| Formula | System | Method | Remark | Result |
|---|---|---|---|---|
| HCOOH on Si(100)(2×1) with a single OH and a single H on each dimer, the OH groups aligned on one side of the row | non-dissociative adsorption, θ = 0.85 nm⁻² | HSE06-D3//r²SCAN+rVV10 | not checked against measurements; at best metastable, as a reacted form is lower in r2SCAN+rVV10 | electronic adsorption energy ΔE$_{ads}$, exothermic negative -0.71 eV |
| SiH4 adsorbed on hydroxylated monoclinic HfO2(-111), with 2.3 terminal OH, 2.3 bridging OH and 2.3 H2O per nm² | coverage 0.76 per nm², intact | RPA@PBEsol//r²SCAN+rVV10 | not checked against measurements | electronic adsorption energy ΔE$_{ads}$, exothermic negative -0.24 eV |
| hexafluorobutadiene adsorbed on amorphous Al2O3 with 7.2 OH per nm² | non-dissociative adsorption, θ = 0.90 nm⁻² | r²SCAN+rVV10 | not checked against measurements; one small patch, and a learned potential made the glass; the surface is metastable, as it has a lower form | electronic adsorption energy ΔE$_{ads}$, exothermic negative -0.88 eV |
| GaMe3 adsorbed on bare α-quartz SiO2(0001), closed by siloxane bridges | coverage 0.70 per nm², intact | ωB97M-V//r²SCAN+rVV10 | not checked against measurements | electronic adsorption energy ΔE$_{ads}$, exothermic negative -0.53 eV |
| Br_ad on Mo(110) | - | optB88-vdW//rev-vdW-DF2 | the same calculation in rev-vdW-DF2 missed its lab check | adsorbate binding energy (negative = attractive) -4.02 eV; formation energy with HBr(g) and H$_2$(g) as reference states -2.39 eV |